DFT results

According to transition-state theory on r²SCAN+rVV10 (no better than guessing on published processes), the initial uptake of bis(diethylamino)silane after the inhibitor (dimethylamino)trimethylsilane (100 Pa; a full layer wherever it stays) on bare Cu(111) versus methylated amorphous SiO2 (a model of SiOCH), with 2.8 Si-CH3 and 1.4 OH per nm² (precursor at 10 Pa) (remark: this method missed its lab check on sticking probabilities; first steps on ideal surfaces, not a film's selectivity; one patch of a glass that a learned potential made; the slab may have a lower form; this approach missed its lab check on selectivity; uptake on Cu(111) may be too high; uptake on SiOCH is rough) has a log10 of the uptake rate ratio of Cu(111) to SiOCH at 150 °C of 12.8, a log10 of the uptake rate ratio of Cu(111) to SiOCH at 250 °C of 11.8 and a log10 of the uptake rate ratio of Cu(111) to SiOCH at 350 °C of 11.1.